1. (001) Ho2Ni2Al surface (#71): RPBE ΔE_ads of undissociated N2 at the RPBE level -0.28 eV
2. (110) LiCuO surface (#139): the study of adsorption in HSE06 (starting from r²SCAN's structures) ΔE_ads(CO) at the HSE06 level 0.12 eV
3. YAgS2 (#160): HSE06+D3 computed minimum direct band gap 3.42 eV, mass per unit volume 4.77 g cm⁻³, energy relative to competing phases 58 meV/atom
4. Ir5ZnGa4 (#123): DFT-r2SCAN shear modulus G 95 GPa, tensile modulus 253 GPa
5. (010) PrSn2 surface (#65): RPBE ΔE_ads of undissociated N2 at the RPBE level -0.19 eV
6. Ti2BN (#63), neutral vacant N site (Va_{N}), N-rich conditions: DFT-r2SCAN energy of formation 3.77 eV
7. (01-11) Sc2O surface (#164): DFT-r2SCAN workfunction 3.31 eV
8. CuGa3As2Te2 (#115): the study of doping limits (r²SCAN, against HSE06's band edges) n-type doping limit below the conduction band minimum 0.24 eV, Fermi-level limit for hole doping, measured upward from the top of the valence band -0.38 eV, min(n-type doping limit below CBM, p-type doping limit above VBM) -0.38 eV
9. W2O3(PO4)2 (#11): DFT-r2SCAN magnetization M 0.00 μ_B/atom
10. monoclinic germanium arsenide: rev-vdW-DF2 mass per unit volume 5.17 g cm⁻³, energy relative to competing phases -9 meV/atom [measured: density 5.37 g/cm³ (SiAs type, directly measured density)]
11. CuV2S4 (#156): r²SCAN+rVV10 mass per unit volume 4.35 g cm⁻³, energy relative to competing phases 92 meV/atom, cohesive energy 4.69 eV/atom, D(EF) 0.30 per eV per atom [measured: CuV2S4 (spinel, Fd-3m): density 4.12 g/cm³ (X-ray density)]
12. MgAu2Ga (#194): DFT-r2SCAN mass per unit volume 11.20 g cm⁻³, energy relative to competing phases -21 meV/atom, cohesive energy 3.29 eV/atom, D(EF) 0.21 per eV per atom